First-principles data

vanadium molybdenum silicide VMo2Si (P4_2/mmc, No. 131) | vdW-DF-cx | formation energy per atom: -0.43 eV atom⁻¹
lanthanum silver selenide LaAgSe (P6_3/mmc, No. 194) | DFT-r2SCAN | mass density: 7.18 g/cc | energy above the convex hull of competing phases: 264 meV per atom | E_coh: 4.35 eV atom⁻¹ | density of states at the Fermi level: 0.20 per eV per atom
BaBeFO4P (P2_1/c, No. 14) | DFT-HSE06 | calculated lowest direct bandgap: 7.79 eV
CsBeSi3P5 (C2/c) | r2SCAN+rVV10 | average volume per atom: 21.1 Å^3/atom
aluminum vanadium oxide Al2VO4 (Imma, No. 74), (001) surface | DFT-r2SCAN | surface energy: 1.67 J/m^2
copper aluminum tin arsenide CuAlSn2As4 (I-42m, No. 121), (114) surface | DFT-r2SCAN | surface energy: 0.81 J/m^2
RbHf4Cl5 (P2/c) | r2SCAN+rVV10 | mean surface energy of the equilibrium morphology: 0.28 J/m^2 | Wulff area fraction of the main facet family: 80 % | flatness of the Wulff polyhedron: 7.18 | elongation of the crystal's equilibrium form: 1.05 | sphericity of the Wulff shape: 0.51 | formation energy of a 5 nm nanoparticle: -1.539 eV atom⁻¹
C2NTi3 (P-3m1, No. 164) | DFT-r2SCAN | average volume per atom: 10.0 Å^3/atom
Ni8O7 (Fm-3m) | DFT-r2SCAN | calculated lowest direct bandgap: 1.55 eV
chalcopyrite CuInS2 (I-42d) | DFT-HSE06 | calculated lowest direct bandgap: 1.22 eV [expt.: band gap 1.55 eV (chalcopyrite, direct)]
ZrRe12Tc12Ge4 (I-43m) | DFT-r2SCAN | formation energy per atom: -0.01 eV atom⁻¹
titanium iron ruthenium silicide TiFeRuSi (F-43m, No. 216) | DFT-r2SCAN | mass density: 7.84 g/cc | energy above the convex hull of competing phases: 39 meV per atom | E_coh: 5.79 eV atom⁻¹
In5La5O24Sr4Ta2 (010) surface (P-1, No. 2) | DFT-r2SCAN (remark: may be polar) | surface energy: 1.33 J/m^2
potassium vanadium sulfide KV4S8 (R3m, No. 160) | DFT-r2SCAN | mass density: 2.69 g/cc | energy above the convex hull of competing phases: 15 meV per atom | E_coh: 4.49 eV atom⁻¹ | density of states at the Fermi level: 0.27 per eV per atom
scandium nitride Sc4N3 (R-3m, No. 166), interstitial helium atom | DFT-r2SCAN (remark: in a cell of 21 atoms) | binding energy of an extra helium atom to the host lattice: -1.92 eV | excess volume of the cell with one added He atom over the pristine cell: 4.4 Å3
Ba4Cu3O6(SO4) (I-43m) | r2SCAN+U | shear modulus G: 43 GPa | Young's modulus E: 112 GPa
thallium tantalum oxide Tl2Ta4O11 (C2/c, No. 15) | DFT-HSE06 | calculated lowest direct bandgap: 3.38 eV | calculated SOC-corrected band gap: 3.11 eV | mass density: 10.07 g/cc | energy above the convex hull of competing phases: 25 meV per atom
BaGa4O7 (P312) | derived from a search for surface states (r2SCAN) | bulk bandgap retention at the surface with a semilocal functional: 90 %
As2OSr4 (101) surface (I4/mmm, No. 139) | r2SCAN+rVV10 | surface energy: 0.78 J/m^2
scandium chromate (R-3, No. 148) | r2SCAN+rVV10 | calculated E_gap: 2.66 eV
BaBeGeO4 (P31c, No. 159) | DFT-r2SCAN | formation energy per atom: -2.63 eV atom⁻¹
strontium lanthanum oxide Sr29La2O32 (Cmmm, No. 65), (100) surface | DFT-r2SCAN | surface energy: 0.63 J/m^2
Hg4Zn3BeSe8 (P-4) | r2SCAN+rVV10 | K_0: 62 GPa
MoMn7As2 (P4mm) | DFT-r2SCAN | formation energy per atom: -0.12 eV atom⁻¹